PBEsol+SOC gives cubic YN in Fm-3m (on the lattice of LuN) a density of states within about 0.2 eV of the Fermi level of 0.029 states/eV per atom.
GGA-PBEsol gives a sheet of NbW2S6 a density of states within about 0.2 eV of the Fermi level of 0.353 states/eV per atom.
GFN1-xTB (tight binding) predicts that trigonal Ge3Si2C in P3m1 (-1.5% biaxial strain in the (0001) plane) has a density of states within about 0.2 eV of the Fermi level of 0.096 states/eV per atom, an energy relative to the unstrained cell of 4.523 meV/atom and a mean in-plane stress, positive in tension of -2.477 GPa.
LDA gives hexagonal CdSiSe2 in P-6m2 (remark: doubtful) a density of states within about 0.2 eV of the Fermi level of 0.075 states/eV per atom.